DFT results

1. dissociation of adsorbed Mo(PF$_3$)$_6$ into adsorbed Mo(PF$_3$)$_5$ and PF$_3$ on the Si-terminated (112) surface of tetragonal MoSi$_2$ carrying 2.4 H atoms per nm², slab cell with a surface area of 1.65 nm²: RPBE//rev-vdW-DF2 E$_a$,app (from the gas-phase reactant) 1.87 eV, change in transition-state energy from the clean surface, with both energies relative to the gas -0.09 eV
2. SiHCl$_3$* dissociation into SiCl$_3$* and H* on Si-terminated TaSi$_2$(10$\bar{1}$2) with 15.7 preadsorbed F atoms per nm², slab cell with a surface area of 1.53 nm²: optB88-vdW//rev-vdW-DF2 (remark: the same calculation in rev-vdW-DF2 missed its lab check on clean surfaces' barriers; the layer has a lower arrangement that the search missed; the surface itself rearranges; counts from the reactant's rearranged layer; the top may be too high, as its layer is in a higher form than the reactant's; the search may have missed a lower arrangement of the layer; may include a further rebuilding of the surface) E$_a$,app (from the gas-phase reactant) 1.43 eV